| Formula | Case | Theory | Remark | Result |
|---|---|---|---|---|
| atomic I adsorbed on Si-terminated PtSi(011) (axes b < a < c) precovered with 6.3 I per nm² | 1.58 nm² cell | rev-vdW-DF2 | the surface itself rearranges | d_min(I–Si), adsorbate I to surface Si 2.66 Å; d_min(I–Pt), adsorbate I to surface Pt 2.79 Å |
| I(ads) on NbSi2(10-12) (Si termination, N(CH3)2 precoverage 3.9 nm⁻²) | slab area 1.53 × 10⁻¹⁴ cm² per cell | rev-vdW-DF2 | - | d_min(I–Si), adsorbate I to surface Si 2.77 Å; d_min(I–Nb), adsorbate I to surface Nb 2.95 Å |